Calculated properties

Calculations on a (10-11)-oriented aluminum diboride surface [P6/mmm] (film thickness 18.3 Å) with SCAN+rVV10 yield a density of states within about 0.2 eV of the Fermi level of 0.097 states/eV per atom.
With DFT-r2SCAN, we obtain for Pd substituting for Cu in Ag2CuSn [P4/mmm] (1 in 8) a substitution energy of -0.99 eV.
With DFT-r2SCAN, we obtain for the (11-20) surface of Ca3N2 [P-3m1] (9.6 Å film) a theoretical smallest direct gap of 0.973 eV. Experiment gives bulk Ca3N2 (α, anti-bixbyite, Ia-3) a band gap of 1.55 eV.
Calculations on a (10-10)-oriented GdPdTl surface [P-62m] (film thickness 20.0 Å) with DFT-PBEsol yield a magnetic moment of 2.39 μB per atom.
With DFT-r2SCAN, we obtain for a Pb-on-Mo substitution (Pb$_{Mo}$) (6-fold site) in WMo$_{9}$Ge$_{6}$ [C2] (site fraction 1/18) a substitution energy of 4.41 eV.
With DFT-HSE06, we obtain for a (100)-oriented perovskite InCrO$_{3}$ surface (film thickness 5.4 Å) (remark: not the ground state) a magnetic moment of 0.60 μB per atom.
Calculations on a neutral Zr-on-Si antisite in Zr3MnAl3Si2 [P-62m] (27-atom cell, from the pure elements) with DFT-PBEsol yield a formation energy of 4.17 eV.
With DFT (LDA), we obtain for a (11-20)-oriented Li$_{2}$HCl surface [R-3m] (film thickness 15.0 Å) an electron affinity of 2.13 eV.
With DFT-r2SCAN, we obtain for Nb$_{4}$Co$_{3}$Ni$_{5}$ [Amm2] a density of states within about 0.4 eV of the Fermi level of 1.222 states/eV per atom, a spin polarisation near the Fermi level of -2.27 % and a largest spin moment on one atom of 1.417 μB.
Calculations on Nb$_{3}$Mo$_{9}$S$_{6}$As$_{2}$Se$_{16}$ [P321] (intermediate defect pair) with HSE06+D3(BJ) (remark: doubtful: it includes the strain energy of another functional's geometry) yield an interaction energy of the pair (negative for attraction) of 0.102 eV.
With BEEF-vdW, we obtain for Ti$_{3}$CN$_{2}$ [P4/nmm] (remark: doubtful: it includes the strain energy of another functional's geometry) a formation energy of -1.41 eV per atom.
Calculations on an Ir-on-Al substitution (Ir$_{Al}$) in B20 PtAl [P2$_{1}$3] (site fraction 1/32) with r²SCAN+D3(BJ) yield a density of states within about 0.4 eV of the Fermi level of 0.251 states/eV per atom.